First-principles data

When the point defect Zn_Si in Ni₂ZrSi₂ in No. 139 (1 in 10) is calculated with HSE06, the density of states within about 0.4 eV of the Fermi level is 0.428 states/eV per atom.
When kesterite-type copper zinc silicon sulfide is calculated with PBEsol, the hole mass (harmonic mean over directions) is 0.904 m_e.
We ran HSE06 on the point defect Pd_Ni in Ni₄PtHf in No. 216 (1 in 16) and found that its density of states within about 0.4 eV of the Fermi level is 0.557 states/eV per atom.
We ran r2SCAN on TaV3Cr2Co2 in I4mm (remark: doubtful) and found that its net magnetic moment is 0.28 μB per atom.